Calculated properties

compound, symmetry, method, remark, energy of mixing from Fr2BaSrF6 and Cs2BaSrF6 in the Fm-3m structure [meV/atom]
FrCsBaSrF6, F-43m, MS1, doubtful: the cell and its end members may not have kept one structure, 0.037